DFT results

[r2SCAN + T-matrix and Boltzmann transport] AlN, Br at the N position, charge state +2, free-carrier scattering neglected, defect concentration 1 × 10²⁰ cm⁻³, T = 300 K, RTA (remark: this method missed its lab check on dopants that give free carriers; the defect's scattering is probably a little low): phonon frequency at 50% thermal conductivity accumulation = 2.9 THz, phonon MFP Λ at κ_cum/κ_L = 50% = 450 nm
[HSE06 (partly with r2SCAN force constants) + T-matrix and Boltzmann transport] 3C-SiC, In at the Si position, charge state -1, free-carrier scattering neglected, defect concentration 1 × 10²⁰ cm⁻³, T = 300 K, RTA (remark: the same calculation in r2SCAN missed its lab check on dopants that give free carriers; the defect's scattering is probably a little low; may not be converged in the phonon mesh; from a small supercell, whose images affect the defect strongly): phonon frequency at 50% thermal conductivity accumulation = 2.8 THz, phonon MFP Λ at κ_cum/κ_L = 50% = 500 nm
[r2SCAN + T-matrix and Boltzmann transport] zinc-blende GeSi, Hf at the Ge position, RTA at 300 K, ordered configuration, 1×10²⁰ cm⁻³ neutral defects, Hf displaced from the lattice site on relaxation (remark: this method missed its lab check; the real, disordered material conducts heat much less well): phonon frequency at 50% thermal conductivity accumulation = 1.7 THz, phonon MFP Λ at κ_cum/κ_L = 50% = 92 nm
[r2SCAN + T-matrix and Boltzmann transport] BN [F-43m, no. 216], Mg interstitial defect, charge state +2, free-carrier scattering neglected, defect concentration 1 × 10²⁰ cm⁻³, T = 300 K, RTA (remark: this method missed its lab check on dopants that give free carriers; the defect's scattering is probably a little low): phonon frequency at 50% thermal conductivity accumulation = 4.9 THz, phonon MFP Λ at κ_cum/κ_L = 50% = 750 nm
[r2SCAN + T-matrix and Boltzmann transport] α-Al₂O₃ [R-3c, no. 167], Cu at the Al position, q = -2, Cu relaxed off-site, no electron–phonon scattering, defect density 1e20 cm⁻³, T = 300 K, relaxation time approximation (remark: this method missed its lab check on dopants that give free carriers; the defect's scattering is probably a little low; may not be converged in the phonon mesh): phonon frequency at 50% thermal conductivity accumulation = 4.6 THz, phonon MFP Λ at κ_cum/κ_L = 50% = 41 nm
[HSE06 (partly with r2SCAN force constants) + T-matrix and Boltzmann transport] zinc-blende BP [F-43m], Cr on B's site, neutral, 3 unpaired electrons, 1e20 defects/cm³, 300 K, relaxation-time approximation (remark: the same calculation in r2SCAN missed its lab check; leaves out scattering by the defect's spin or reorientation; rough, as its electronic state depends on the k-points; rough, as an atom is too loosely held to be harmonic): phonon frequency at 50% thermal conductivity accumulation = 8.0 THz, phonon MFP Λ at κ_cum/κ_L = 50% = 43 nm
[r2SCAN + T-matrix and Boltzmann transport] InN, Sn at the In position, charge state +1, free-carrier scattering neglected, defect concentration 1 × 10²⁰ cm⁻³, T = 300 K, RTA (remark: this method missed its lab check on dopants that give free carriers; the defect's scattering is probably a little low): phonon frequency at 50% thermal conductivity accumulation = 2.2 THz, phonon MFP Λ at κ_cum/κ_L = 50% = 220 nm
[PBEsol (partly with r2SCAN force constants) + T-matrix and Boltzmann transport] C [Fd-3m], interstitial Si, neutral, 2 unpaired electrons, 1e20 defects/cm³, 300 K, relaxation-time approximation (remark: the same calculation in r2SCAN missed its lab check; leaves out scattering by the defect's spin or reorientation; from a small supercell, whose images affect the defect strongly): phonon frequency at 50% thermal conductivity accumulation = 4.8 THz, phonon MFP Λ at κ_cum/κ_L = 50% = 2000 nm
[PBEsol (partly with r2SCAN force constants) + T-matrix and Boltzmann transport] rutile SnO2 [P42/mnm], Ge on Sn's site, neutral, 1e20 defects/cm³, 300 K, relaxation-time approximation (remark: the same calculation in r2SCAN missed its lab check): phonon frequency at 50% thermal conductivity accumulation = 2.8 THz, phonon MFP Λ at κ_cum/κ_L = 50% = 66 nm
[PBEsol (partly with r2SCAN force constants) + T-matrix and Boltzmann transport] MgO, Sr at the Mg position, uncharged defects at 1E20/cm3, 300 K, relaxation-time approx. (remark: the same calculation in r2SCAN missed its lab check): phonon frequency at 50% thermal conductivity accumulation = 6.2 THz, phonon MFP Λ at κ_cum/κ_L = 50% = 24 nm
[r2SCAN + T-matrix and Boltzmann transport] monoclinic HfO₂ [P2₁/c, no. 14], C at the O position, single-mode relaxation-time approximation at 300 K, 1×10²⁰ defects per cm³ of charge -2 on 3-coordinated O sites, excluding scattering by free carriers (remark: this method missed its lab check on dopants that give free carriers; the defect's scattering is probably a little low; the host's anharmonic force constants fit less well than usual): phonon frequency at 50% thermal conductivity accumulation = 2.2 THz, phonon MFP Λ at κ_cum/κ_L = 50% = 38 nm
[r2SCAN + T-matrix and Boltzmann transport] GaInZnO₄ [R3m, no. 160], Ta at the Zn position, modeled as ordered, q = +3 defects at 1E20/cm³, 300 K, single-mode relaxation-time approximation, no phonon scattering by electrons or holes (remark: this method missed its lab check on dopants that give free carriers; the defect's scattering is probably a little low; the real, disordered material conducts heat much less well): phonon frequency at 50% thermal conductivity accumulation = 1.3 THz, phonon MFP Λ at κ_cum/κ_L = 50% = 300 nm
[PBEsol (partly with r2SCAN force constants) + T-matrix and Boltzmann transport] β-Si₃N₄, Ca at the Si position, charge state -2, free-carrier scattering neglected, defect concentration 1 × 10²⁰ cm⁻³, T = 300 K, RTA (remark: the same calculation in r2SCAN missed its lab check on dopants that give free carriers; the defect's scattering is probably a little low; this method makes the pure crystal's conductivity far too high): phonon frequency at 50% thermal conductivity accumulation = 3.9 THz, phonon MFP Λ at κ_cum/κ_L = 50% = 56 nm
[PBEsol (partly with r2SCAN force constants) + T-matrix and Boltzmann transport] Si, vacancy on Si's site, charge state +2, free-carrier scattering neglected, defect concentration 1 × 10²⁰ cm⁻³, T = 300 K, RTA (remark: the same calculation in r2SCAN missed its lab check on dopants that give free carriers; the change in the bonds probably reaches beyond the atoms calculated; from a small supercell, whose images affect the defect strongly; a lower structure may have been missed; this charge state may not be the stable one; rough, as an atom is too loosely held to be harmonic; sensitive to a small gap between the defect's levels): phonon frequency at 50% thermal conductivity accumulation = 1.5 THz, phonon MFP Λ at κ_cum/κ_L = 50% = 120 nm
[PBEsol (partly with r2SCAN force constants) + T-matrix and Boltzmann transport] InP, Hf at the In position, charge state +1, free-carrier scattering neglected, defect concentration 1 × 10²⁰ cm⁻³, T = 300 K, RTA (remark: the same calculation in r2SCAN missed its lab check on dopants that give free carriers; the defect's scattering is probably a little low): phonon frequency at 50% thermal conductivity accumulation = 1.2 THz, phonon MFP Λ at κ_cum/κ_L = 50% = 290 nm
[r2SCAN + T-matrix and Boltzmann transport] GaN, O interstitial defect, uncharged defects at 1E20/cm3, 300 K, relaxation-time approx. (remark: this method missed its lab check; rough, as an atom is too loosely held to be harmonic): phonon frequency at 50% thermal conductivity accumulation = 3.6 THz, phonon MFP Λ at κ_cum/κ_L = 50% = 140 nm
[r2SCAN + T-matrix and Boltzmann transport] wurtzite ZnO [P63mc], Na on Zn's site, charge -1, no free-carrier scattering, 1e20 defects/cm³, 300 K, relaxation-time approximation (remark: this method missed its lab check on dopants that give free carriers; the defect's scattering is probably a little low): phonon frequency at 50% thermal conductivity accumulation = 2.1 THz, phonon MFP Λ at κ_cum/κ_L = 50% = 110 nm
[HSE06 (partly with r2SCAN force constants) + Boltzmann transport (3- and 4-phonon and isotope scattering)] AlAs, relaxation time approximation (RTA), T = 300 K: phonon frequency at 10% thermal conductivity accumulation = 0.97 THz, phonon frequency at 50% thermal conductivity accumulation = 2.5 THz, phonon frequency at 90% thermal conductivity accumulation = 3.8 THz